Simulation summary

Formula, Space group, System, Theory, Remark, Result
cubic CdTe, -, Cd-site C, r2SCAN+rVV10 with HSE06 band edges, a charge may not be stable, maximum stable charge state 2 e
ZnInGaO4, R3m, interstitial Co, r2SCAN with HSE06 band edges, a lower state may be missing; a further charge may be stable; a charge may not be stable; the carriers may be the host's own; the guest may have taken a host atom's site, maximum stable charge state 4 e
zinc-blende ZnS, F-43m, Li on Zn's site, DD-RSH-CAM, a lower state may be missing; a further charge may be stable; this method missed its lab check, maximum stable charge state 1 e; lower end of the stable charge-state range -1 e
rhombohedral YOF, R-3m, Co on Y's site, r2SCAN with HSE06 band edges, a further charge may be stable; this method missed its lab check, maximum stable charge state 1 e